Compound; Case; Functional; Remark; Tungsten 4f7/2 electron binding energy below the Fermi level after calibration against a single experimental peak [eV]; W 4f7/2 binding energy shift relative to the substrate peak [eV]
adsorbate-free W(110); "surface W atom (bonded to 10 W, and to Cl and Mo of the adsorbate; level with the adsorbate-free surface's top heavy atom; one of 2 alike) beside reacted MoO2Cl2 (split into ClMoO2 (on W) and Cl (on W)), coverage 0.88 per nm²"; RPBE ΔSCF on r2SCAN+rVV10 geometries; "its lab check passed, but had no case like this; other products may be lower"; 31.15; -0.24